According to r2SCAN, the Ta5Co(310) surface (C2/m) has an electron work function of 4.69 eV.

At the r2SCAN level, FeAl6 (Cmcm) shows an E_form of the lowest-energy stoichiometric antisite pair of 1.52 eV.